LuLaO3 (P3m1, #156), +0.8% biaxial strain in the (11-20) plane; PBEsol; CBM effective mass 1.08 m₀
InGa5B2P8 (R3m), -0.8% uniaxial strain along [0001]; r²SCAN; mean transverse strain ε_trans 0.169 %
C2H12Ga2N2 (P21/c, #14); r2SCAN+rVV10; mean atomic volume 9.3 Å3/atom
Bi2ScS4Cl (C2/m), at 1.5 GPa; PBEsol; CBM effective mass 0.26 m₀
Zn4Cd2MgTe7 (R3m, #160), at 4 GPa; r²SCAN; mean atomic volume 28.9 Å3/atom
AgNb8 (I4/mmm, #139); GFN1-xTB (tight binding); lowest optical phonon frequency at Γ (imaginary shown as negative) 60.46 1/cm
CuTi3 (Pm-3m, #221), -1% biaxial strain in the (110) plane; PBEsol (remark: doubtful); average in-plane normal stress (+ tensile, − compressive) -1.032 GPa
CdSbP (C2, #5); r²SCAN; directional harmonic mean hole mass ⟨1/m_h*⟩⁻¹ 0.174 m₀
BiDyBa2O6 (Fm-3m, #225), at 4 GPa; r²SCAN; magnetization M 0.50 μ_B/atom
primitive-mixed CuAu SnZnAg2S4, P-42m order with 67% unlike pairs; r²SCAN; ρ 4.792 g/cm^3; mean nearest-neighbour distance 2.409 Å [experimental value: SnZnAg2S4 (pirquitasite, I-4): density 4.822 g/cm³ (X-ray density, natural mineral)]
Si2PN3 (P21); revTPSS; calculated E_g (direct) 2.448 eV
inverse trirutile V2WO6, -1.5% uniaxial strain along [100]; r²SCAN; length of lattice vector c 8.895 Å; ρ 6.720 g/cm^3; mean nearest-neighbour distance 1.934 Å; shortest center-to-vertex distance in the O coordination polyhedron 1.925 Å; first-shell O bond distance (max.) 2.014 Å; mean transverse strain ε_trans 0.584 % [experimental value: unstrained V2WO6 (P42/mnm): density 6560 kg/m³; unstrained V2WO6 (trirutile, P42/mnm): a = 4.629, c = 8.912 Å (X-ray powder diffraction)]
La4SSe5 (Immm, #71); AM05 (remark: doubtful: it includes the strain energy of another functional's geometry); ΔE_f -1.96 eV atom⁻¹
TeSeO4 (C2, #5); rev-vdW-DF2; directional harmonic mean hole mass ⟨1/m_h*⟩⁻¹ 1.047 m₀; E − E(Pmmn ordering) -5.334 meV/atom
Al5P2As2Sb (C2), on the lattice of Ga5P2As2Sb; r²SCAN; bulk elastic modulus 80 GPa
D019 WCo3 (P63/mmc), +2.4% biaxial strain in the (0001) plane; MS-PBEl; magnetization M 0.27 μ_B/atom